{"formula": "LiZn13", "sg": "Fm-3c", "xc": "r2SCAN", "3d orbital population per Zn atom (occupied states)": 10, "occupied Zn 3d band center relative to the Fermi level [eV]": -7.78}
{"formula": "orthorhombic Fr(NH3)2NH2", "sg": "C2221", "xc": "r2SCAN+rVV10", "2p orbital population per N atom (occupied states)": 4.4, "occupied N 2p band centre relative to the VBM [eV]": -4.57, "1s orbital population per H atom (occupied states)": 0.5, "occupied H 1s band centre relative to the VBM [eV]": -7.04}
{"formula": "tetragonal BaScSb", "sg": "P4/nmm", "xc": "r2SCAN+rVV10", "5p orbital population per Ba atom (occupied states)": 6.0, "occupied Ba 5p band center relative to the Fermi level [eV]": -14.36, "3d orbital population per Sc atom (occupied states)": 1.9, "occupied Sc 3d band center relative to the Fermi level [eV]": -1.61, "5s orbital population per Sb atom (occupied states)": 1.7, "occupied Sb 5s band center relative to the Fermi level [eV]": -9.66}
{"formula": "HfPt6Zn5", "sg": "Cmmm", "xc": "r2SCAN", "5d orbital population per Hf atom (occupied states)": 3.1, "occupied Hf 5d band center relative to the Fermi level [eV]": -4.02, "5d orbital population per Pt atom (occupied states)": 9.2, "occupied Pt 5d band center relative to the Fermi level [eV]": -3.79, "3d orbital population per Zn atom (occupied states)": 10, "occupied Zn 3d band center relative to the Fermi level [eV]": -7.65}
{"formula": "LaScPd2Zn2", "sg": "P-3m1", "xc": "r2SCAN", "5d orbital population per La atom (occupied states)": 2.3, "occupied La 5d band center relative to the Fermi level [eV]": -1.95, "4f orbital population per La atom (occupied states)": 0.2, "occupied La 4f band center relative to the Fermi level [eV]": -1.65, "3d orbital population per Sc atom (occupied states)": 1.9, "occupied Sc 3d band center relative to the Fermi level [eV]": -2.14}
{"formula": "tetragonal Ba2Eu2BiSbO", "sg": "I4mm", "xc": "r2SCAN+rVV10", "5p orbital population per Ba atom (occupied states)": 5.9, "occupied Ba 5p band center relative to the Fermi level [eV]": -14.39, "5d orbital population per Eu atom (occupied states)": 1.3, "occupied Eu 5d band center relative to the Fermi level [eV]": -3.30, "4f orbital population per Eu atom (occupied states)": 6.9, "occupied Eu 4f band center relative to the Fermi level [eV]": -0.32}
{"formula": "K2Pt", "sg": "Fm-3m", "xc": "r2SCAN", "3p orbital population per K atom (occupied states)": 6.0, "occupied K 3p band centre relative to the VBM [eV]": -13.80, "5d orbital population per Pt atom (occupied states)": 9.7, "occupied Pt 5d band centre relative to the VBM [eV]": -0.13}
{"formula": "cubic Eu3PbN", "sg": "Pm-3m", "xc": "r2SCAN+rVV10", "5d orbital population per Eu atom (occupied states)": 1.4, "occupied Eu 5d band center relative to the Fermi level [eV]": -1.77, "4f orbital population per Eu atom (occupied states)": 6.7, "occupied Eu 4f band center relative to the Fermi level [eV]": -0.35, "6s orbital population per Pb atom (occupied states)": 1.4, "occupied Pb 6s band center relative to the Fermi level [eV]": -7.96}